Hf2Co2Au (P4/mbm) by DFT-PBEsol => bulk modulus 180 GPa